DFT-r2SCAN run on Li2Mg2W2O9 in P-3c1 finished: shear modulus = 49 GPa, Young's modulus = 126 GPa
r2SCAN+rVV10 run on RbIr4Al3Sb in #129 finished: shear modulus = 38 GPa, Young's modulus = 92 GPa
r2SCAN+rVV10 run on GdBi17As6Te18 in #1 finished: shear modulus = 17 GPa, Young's modulus = 42 GPa
r2SCAN+D4 run on RaSiN2 in #64 finished: shear modulus = 42 GPa, Young's modulus = 111 GPa
DFT-r2SCAN run on ZnScGaTiO6 in #2 finished: shear modulus = 62 GPa, Young's modulus = 163 GPa
r2SCAN+rVV10 run on MgHg2S3 in #44 finished: shear modulus = 15 GPa, Young's modulus = 42 GPa
DFT-r2SCAN run on Cs2Cu2TiGeO6 in P21/m finished: shear modulus = 15 GPa, Young's modulus = 39 GPa
DFT-r2SCAN run on EuCo5P3 in Cmcm finished: shear modulus = 101 GPa, Young's modulus = 254 GPa
DFT-r2SCAN run on Ba4Bi2RhIrO10 in #5 finished: shear modulus = 39 GPa, Young's modulus = 100 GPa
DFT-r2SCAN run on Nb3VO10 in P-4 finished: shear modulus = 43 GPa, Young's modulus = 95 GPa
DFT-r2SCAN run on Zn6O5F2 in #119 finished: shear modulus = 13 GPa, Young's modulus = 37 GPa
r2SCAN+rVV10 run on LiVO2(OH)2 in #4 finished: shear modulus = 12 GPa, Young's modulus = 33 GPa
DFT-r2SCAN run on RbTi3TaSi6As2 in #38 finished: shear modulus = 58 GPa, Young's modulus = 144 GPa
DFT-r2SCAN run on rhombohedral perovskite HgTiO3 in #167 finished: shear modulus = 87 GPa, Young's modulus = 230 GPa
r2SCAN+rVV10 run on InAl2As3 in #36 finished: shear modulus = 38 GPa, Young's modulus = 96 GPa
DFT-r2SCAN run on Pb(CO3)2 in P21/c finished: shear modulus = 24 GPa, Young's modulus = 60 GPa
DFT-r2SCAN run on KNbO2 in #8 finished: shear modulus = 76 GPa, Young's modulus = 188 GPa
r2SCAN+U run on Mo31SiO47N in #1 finished: shear modulus = 61 GPa, Young's modulus = 167 GPa
DFT-r2SCAN run on Sc2PtIn in Fm-3m finished: shear modulus = 29 GPa, Young's modulus = 79 GPa
DFT-r2SCAN run on TiMoN2 in #44 finished: shear modulus = 240 GPa, Young's modulus = 580 GPa
r2SCAN+rVV10 run on BaY4Ga5 in #63 finished: shear modulus = 29 GPa, Young's modulus = 69 GPa
r2SCAN+U run on Mg15TiV4O20 in #11 finished: shear modulus = 125 GPa, Young's modulus = 302 GPa
DFT-r2SCAN run on CsMg4Sb2O6F7 in #149 finished: shear modulus = 33 GPa, Young's modulus = 86 GPa
DFT-r2SCAN run on RaGe4O9 in Pna21 finished: shear modulus = 49 GPa, Young's modulus = 121 GPa